First-principles data

amorphous Ga-Zn oxide (Ga:Zn = 5:1), O atom (bonded to 3 Ga at 1.89 to 1.91 Å), defect-free, quenched sample 4 by HSE06 on r2SCAN geometries (remark: such values missed their lab check; a learned potential made the glass) -> ¹⁷O quadrupole coupling constant (C_Q) 6.26 MHz